Computed values

(101) surface of α-cristobalite SiO₂ with 4.9 Q³ silanols/nm², band of the B-O stretch of O bonded to B and Si (one mode per cell) at the reacting site after the step O-SiMe3* + BCl3 → O-BCl2* + SiMe3Cl (earlier: SiMe3(NMe2) binds at O-H and loses NMe2 as HNMe2), cell area 1.6 nm² by PBEsol (remark: not checked against measurements; the product may have lower forms; rough, from few k-points) -> sum of the two in-plane components of the infrared intensity per cell 170 km/mol
fully passivated Si(100)-2×1 with one OH on each dimer atom along one side of the row and one H on each along the other, band of the rock of CH3 bonded to N (mixed with the rock of CH3 bonded to C; the lower in wavenumber of 2 such; 4 modes per cell) at the reacting site after the step O-H* + Hf(NEtMe)4 → O-Hf(NEtMe)3* + HNEtMe, cell area 1.2 nm² by r²SCAN+rVV10 (remark: not checked against measurements; the product may have lower forms) -> absolute IR intensity A per cell (E-field perpendicular to the surface) 2.6 km/mol
pristine amorphous InGaZnO₄, band of the antisymmetric C-H stretch of CH3 bonded to Al (4 modes per cell) at the reacting site before the step AlMe2* → AlMe* + Me* (earlier: AlMe3 monomer dissociates at its bond to Me), cell area 1.2 nm² by PBEsol (remark: not checked against measurements; one small patch, and a learned potential made the glass; rough, from few k-points) -> sum of the two in-plane components of the infrared intensity per cell 56 km/mol
hydroxylated α-Al2O3(0001), with 15.3 bridging OH per nm², band of the antisymmetric C-H stretch of CH3 bonded to Si (4 modes per cell) at the reacting site before the step O-H* + O-SiMe2(NMe2)* → (O)2SiMe2* + HNMe2 (earlier: SiMe2(NMe2)2 binds at O-H and loses NMe2 as HNMe2), 1.4 nm² cell by PBEsol (remark: not checked against measurements) -> absolute IR intensity A per cell (E-field perpendicular to the surface) 18 km/mol
clean AlAs(110), band of the umbrella of CH3 bonded to C (3 modes per cell) at the reacting site after the step AsH2C(CH3)3(g) → AsHC(CH3)3* + H* (at two bonded surface atoms (bare Al and bare As)), 1.4 nm² cell by rev-vdW-DF2 (remark: not checked against measurements; the product may have lower forms) -> absolute IR intensity A per cell (E-field perpendicular to the surface) 4.4 km/mol
NH₂/H-terminated AlN(101̄0) (one NH₂ on each surface Al, one H on each surface N), band of the bend of NH bonded to three Al (the 4th highest in wavenumber of 4 such; one mode per cell) at the reacting site after the step N-H* + HfCl4 → N-HfCl3* + HCl, cell area 0.9 nm² by rev-vdW-DF2 (remark: not checked against measurements; the product may have lower forms) -> absolute IR intensity A per cell (E-field perpendicular to the surface) 3.1 km/mol
hydroxylated m-HfO₂(1̄11) with 2.3 terminal and 2.3 bridging OH groups per nm², band of the bend of OH bonded to two Hf (the 2nd highest in wavenumber of 3 such; one mode per cell) at the reacting site before the step O-H* + HfCp2Cl2 → O-Hf(C5H5)2Cl* + HCl, cell area 1.3 nm² by PBEsol (remark: not checked against measurements; other bonds also changed, which the equation doesn't show) -> absolute IR intensity A per cell (E-field perpendicular to the surface) 53 km/mol
fluorinated wurtzite ZnO(10-10), with 11.9 F per nm², band of the symmetric Zn-F stretch of F bonded to two Zn (4 modes per cell), cell area 1.3 nm² by r²SCAN+rVV10 (remark: not checked against measurements) -> absolute IR intensity A per cell (E-field perpendicular to the surface) 190 km/mol
β-Si3N4(10-10) with 4.5 NH2 and 4.5 NH per nm², band of the N-H stretch of NH bonded to two Si (2 modes per cell) at the reacting site before the step N-H* + Hf(NMe2)4 → N-Hf(NMe2)3* + HNMe2, 1.3 nm² cell by rev-vdW-DF2 (remark: not checked against measurements) -> absolute IR intensity A per cell (E-field perpendicular to the surface) 6.2 km/mol
bare (010) surface of β-Ga₂O₃, band of the symmetric C-H stretch of CH3 bonded to N (2 modes per cell) at the reacting site after the step SiMe3(NMe2) → SiMe3* + NMe2*, cell area 1.4 nm² by PBEsol (remark: not checked against measurements; the product may have lower forms; rough, from few k-points) -> sum of the two in-plane components of the infrared intensity per cell 6.0 km/mol
clean TiN(100), band of the symmetric Si-C stretch of CH3 bonded to Si (one mode per cell) at the reacting site after the step SiMe3Cl → SiMe3* + Cl*, cell area 1.2 nm² by rev-vdW-DF2 (remark: not checked against measurements; the product may have lower forms) -> absolute IR intensity A per cell (E-field perpendicular to the surface) 0.1 km/mol
Ir(111) (clean), band of the Si-H stretch of SiH bonded to Cl and two Ir (one mode per cell) at the reacting site before the step SiH2Cl* → SiH2* + Cl* (earlier: SiH2Cl2 dissociates at its bond to Cl), cell area 1.0 nm² by rev-vdW-DF2 (remark: not checked against measurements; one H had left the Si atom beforehand, which the equation doesn't show) -> absolute IR intensity A per cell (E-field perpendicular to the surface) 16 km/mol
adsorbate-free hexagonal La₂O₃(0001), band of the antisymmetric Si-C stretch of CH3 bonded to Si (mixed with the rock of CH3 bonded to Si; 2 modes per cell) at the reacting site after the step SiMe3(NMe2) → SiMe3* + NMe2*, cell area 1.2 nm² by rev-vdW-DF2 (remark: not checked against measurements; the product may have lower forms) -> absolute IR intensity A per cell (E-field perpendicular to the surface) 0.1 km/mol
Rh(111) (clean), band of the antisymmetric deformation of CH3 bonded to Al (mixed with the antisymmetric deformation of CH3 bonded to Al and Rh; 3 modes per cell) at the reacting site after the step AlMe3 → AlMe2* + Me*, cell area 1.0 nm² by rev-vdW-DF2 (remark: not checked against measurements; the product may have lower forms) -> absolute IR intensity A per cell (E-field perpendicular to the surface) 0.1 km/mol
W(110)-(2×1)-O surface, 0.5 ML O in threefold hollows, band of the Hf-O stretch of O bonded to Hf and two W (mixed with the W-O stretch of O bonded to Hf and two W; one mode per cell) at the reacting site after the step HfCl4 → HfCl3* + Cl*, cell area 1.1 nm² by rev-vdW-DF2 (remark: not checked against measurements; the product may have lower forms) -> absolute IR intensity A per cell (E-field perpendicular to the surface) 32 km/mol
Ru(0001) (clean), band of the in-plane vibration of H bonded to three Ru (mixed with the up-and-down vibration of H bonded to three Ru; the higher in wavenumber of 2 such; 3 modes per cell) at the reacting site after the step SiH3* → SiH2* + H* (earlier: SiH4 dissociates at its bond to H), cell area 1.0 nm² by rev-vdW-DF2 (remark: not checked against measurements; other bonds also changed, which the equation doesn't show; the product may have lower forms) -> absolute IR intensity A per cell (E-field perpendicular to the surface) 1.4 km/mol
clean InAs(110), band of the symmetric C-H stretch of CH3 bonded to Si (3 modes per cell) at the reacting site after the step SiMe3(NMe2) → SiMe3* + NMe2*, cell area 1.6 nm² by r²SCAN+rVV10 (remark: not checked against measurements; the product may have lower forms) -> absolute IR intensity A per cell (E-field perpendicular to the surface) 3.3 km/mol
(001)-oriented Si₀.₅Ge₀.₅ (2×1 surface, H-capped apart from the active site), band of the umbrella of GeH3 bonded to Si (2 modes per cell) at the reacting site after the step Ge2H6(g) → GeH3* + GeH3* (at the two atoms of one dimer (bare Si and bare Si)), cell area 2.5 nm² by PBEsol (remark: not checked against measurements; the product may have lower forms; rough, from few k-points) -> sum of the two in-plane components of the infrared intensity per cell 250 km/mol
bare buckled-dimer Ge(100)-p(2×2) surface, band of the antisymmetric C-H stretch of CH2 bonded to C and N (the lower in wavenumber of 2 such; one mode per cell) at the reacting site after the step Hf(NEtMe)4 → Hf(NEtMe)3* + NEtMe*, cell area 1.3 nm² by PBEsol (remark: not checked against measurements; another conformer than in r2SCAN+rVV10; the product may have lower forms; rough, from few k-points) -> sum of the two in-plane components of the infrared intensity per cell 31 km/mol
Mo(110) (clean), band of the symmetric Mo-Si stretch of SiH bonded to four Mo (one mode per cell) at the reacting site after the step SiH3* → SiH2* + H* (earlier: SiH4 dissociates at its bond to H), cell area 1.1 nm² by PBEsol (remark: not checked against measurements; the product may have lower forms) -> absolute IR intensity A per cell (E-field perpendicular to the surface) 1.4 km/mol